Computed values

Q: What does r²SCAN give for tetragonal NbRh2Pd in P4/mmm, No. 123 (remark: metallic, and in good metals electrons carry most of the heat)?
A: The electronic part of the thermal conductivity at 300 K derived from the electrical resistivity via the W–F law is 37 W/(m·K), the B/G ratio is 2.08, the v_l is 6.03 km/s, the v_t is 3.26 km/s, the mean sound speed is 3.64 km/s, the θ_D is 442 K and the κ_ph,min is 1.2 W/(m·K).